Calculated properties

According to DFT (r2SCAN), the (112) surface plane of Ag2Zr [I4/mmm, #139] has a work function Φ of 3.67 eV.

At the r2SCAN+rVV10 level, the (10-10) surface plane of Zn3Au2 [P-3m1, #164] shows a work function Φ of 4.21 eV.

According to DFT (r2SCAN), the (131) surface plane of AlDyB4 [Cmmm, #65] has a work function Φ of 4.05 eV.

According to DFT (r2SCAN), the (221) surface plane of SnCu2Li [Fm-3m, #225] has a work function Φ of 3.83 eV.

According to r2SCAN+D4, the (0001) surface plane of PtTe [R-3m, #166] has a work function Φ of 4.72 eV.

According to DFT (r2SCAN), the (021) surface plane of TiHfO [Cmmm, #65] has a work function Φ of 3.79 eV.

At the DFT (r2SCAN) level, the (01-15) surface plane of Ti2ScB4C [R-3m, #166] shows a work function Φ of 3.84 eV.

At the DFT (r2SCAN) level, the (110) surface plane of Al4ZnNi [P4/mcc, #124] (spin polarisation off) shows a work function Φ of 4.69 eV.